Crystal	Symmetry	System	Functional	Result
BiAlO3	R3m	+1.5% biaxial strain in the (0001) plane	PET-OMat-S (machine-learned potential)	energy relative to the unstrained cell 5.418 meV/atom; mean in-plane stress, positive in tension 4.862 GPa
BiNaSSe	I4_1md	-1.5% (110) biaxial strain, out-of-plane dimension fixed	HSE06@PBE	calculated smallest direct gap 1.125 eV
ZnSiO3	C2/m	-	LDA	calculated band gap 2.60 eV
ZnMg2O3	P-3m1	-1.6% strain applied along the [0001] axis	PBEsol	hole mass (harmonic mean over directions) 1.073 m_e; energy relative to the unstrained cell 2.218 meV/atom; uniaxial stress, positive in tension -4.655 GPa